DFT results

Q: What does r2SCAN give for a Ga atom (bonded to 4 O; 3.68 Å from the defect) at an O vacancy (charge +2; the missing O was bonded to 1 Ga and 2 Zn; nearest metals Ga at 1.8 Å, Zn at 2.1 Å, Zn at 2.2 Å, Ga at 3.2 Å and Zn at 3.5 Å) in amorphous Ga-Zn oxide (Ga:Zn = 1:1) (remark: not checked against measurements; a learned potential made the glass; without the cell's charged background, about 0.2 eV higher per unit of positive charge; with the core hole its sign may differ)?
A: The initial-state Ga 1s binding-energy shift (relative to its element's mean in the defect-free film) is -0.39 eV and the initial-state Ga 1s binding-energy shift (relative to the same atom without the defect) is -0.29 eV.

Task: estimate the r2SCAN result for a Ga atom (bonded to 4 O; to 5 O without the defect; 1.85 Å from the defect) at an O vacancy (charge 0; the missing O was bonded to 1 In and 2 Ga; nearest metals Ga at 1.6 Å, Ga at 1.8 Å, In at 2.2 Å, Ga at 3.2 Å and Ga at 3.5 Å) in amorphous In-Ga-O with In:Ga = 1:2 (remark: not checked against measurements; a learned potential made the glass; with the core hole its sign may differ).
Answer: initial-state Ga 1s binding-energy shift (relative to its element's mean in the defect-free film) 0.57 eV and initial-state Ga 1s binding-energy shift (relative to the same atom without the defect) 0.23 eV